Simulation summary

[HISS] Ba3Au4Cu2 [C2/m]: average DOS within approximately ±0.2 eV of the Fermi level = 0.317 states/eV per atom
[r2SCAN] tetragonal Hf3MoRu2 [P4/mmm], (110) facet, 4.5 Å thin film: average DOS within approximately ±0.2 eV of the Fermi level = 0.788 states/eV per atom
[rev-vdW-DF2] IrPd2Sn4 [R-3m], (11-20) surface, 10.5 Å film: average DOS within approximately ±0.2 eV of the Fermi level = 0.459 states/eV per atom
[PBEsol] trigonal La6Ag2Zn [P-3m1]: average DOS within approximately ±0.2 eV of the Fermi level = 1.147 states/eV per atom, modulus of rigidity (Hill average) = 13.73 GPa, polycrystalline Young's modulus (Hill) = 37.21 GPa, second-order elastic constant C11 = 64.61 GPa, second-order elastic constant C12 = 42.04 GPa, second-order elastic constant C13 = 24.85 GPa
[PBEsol] AuAg8, slab model of the (110) surface, slab thickness ca. 12 Å, Miller indices {100} in the underlying cubic lattice, In substitution at the outermost Ag positions: average DOS within approximately ±0.2 eV of the Fermi level = 0.367 states/eV per atom
[vdW-DF3-opt2] tetragonal Ti5Mo3 [P4/mmm], (110) facet, 11.2 Å thin film: average DOS within approximately ±0.2 eV of the Fermi level = 1.413 states/eV per atom
[HSE06] tetragonal Pd8Te [I4/mmm], (110) facet, 11.7 Å thin film: average DOS within approximately ±0.2 eV of the Fermi level = 0.702 states/eV per atom
[PBEsol] cubic LaYAgZn [F-43m]: average DOS within approximately ±0.2 eV of the Fermi level = 1.108 states/eV per atom, average vF = 2.944 10⁵ m/s, modulus of rigidity (Hill average) = 23.30 GPa, polycrystalline Young's modulus (Hill) = 62.13 GPa, second-order elastic constant C11 = 81.18 GPa, second-order elastic constant C12 = 52.71 GPa
[r2SCAN] monoclinic RhPtPd4 [C2/m], (001) facet, 4.2 Å thin film: average DOS within approximately ±0.2 eV of the Fermi level = 2.062 states/eV per atom
[PBEsol] rhombohedral Co3AgCu3 [R3m]: average DOS within approximately ±0.2 eV of the Fermi level = 0.692 states/eV per atom, spin polarization around the Fermi energy = -55.76 %, max. atomic spin moment ms = 1.712 μB
[optB88-vdW] tetragonal Sc5SiSe4 [I4/m]: average DOS within approximately ±0.2 eV of the Fermi level = 0.519 states/eV per atom
[HSE06] tetragonal RhNi4Cu4 [I4/mmm], (001) facet, 7.0 Å thin film: average DOS within approximately ±0.2 eV of the Fermi level = 0.185 states/eV per atom, max. atomic spin moment ms = 0.951 μB
[r2SCAN] ZrIr2Zn [Fm-3m], (110) surface, 4.4 Å film: average DOS within approximately ±0.2 eV of the Fermi level = 0.548 states/eV per atom
[HSE06+D3(BJ)] tetragonal Nb2Se [P4/nmm]: average DOS within approximately ±0.2 eV of the Fermi level = 0.457 states/eV per atom
[PBEsol] RuNi [P3m1]: average DOS within approximately ±0.2 eV of the Fermi level = 1.320 states/eV per atom
[PBEsol] Mg2Pd2Ga3, slab model of the (001) surface, about 12 Å thick, orientation given in the ordered crystal's axes, with indium in place of the outermost gallium: average DOS within approximately ±0.2 eV of the Fermi level = 0.471 states/eV per atom